First-principles data

When CH3N(C)CH3* + O* → CH3N(C)CH2* + OH* on Ru(0001) is calculated with optB88-vdW//rev-vdW-DF2 (remark: not checked against measurements), the reaction energy at infinite separation of the adsorbed species is 0.77 eV. We ran RPBE//r²SCAN+rVV10 on the reaction SiMe2(nBu)(NMe2) → C8H20NSi* + H* (by C-H scission; SiMe2(nBu)(NMe2) = butyl(dimethylamino)dimethylsilane) on clean (110) surface of tungsten (slab cell with a surface area of 1.13 nm²) (remark: not checked against measurements) and found that its ΔEr for forming the adsorbed products from the non-interacting reactants, with the surface annealed is -0.14 eV.